Computed values

We ran r2SCAN on LaNbSi3 (space group P63/mmc) and found that its heat of formation is -0.68 eV per atom. When La2RhNiB2N2 (space group P-4m2) is calculated with PBEsol+DMFT, the largest lasting magnetic moment of any d shell in the paramagnetic regime is 0.063 μB and the largest instantaneous d-shell magnetic moment is 1.222 μB.